r2SCAN with semicore states predicts that a Ga atom (bonded to 5 O at 1.88 to 2.02 Å) in amorphous InGaZnO4 of low density (5.53 g/cm³) (defect-free, quenched sample 8) (remark: such values missed their lab check; a learned potential made the glass) has a ⁷¹Ga quadrupolar coupling constant C_Q of -14.8 MHz.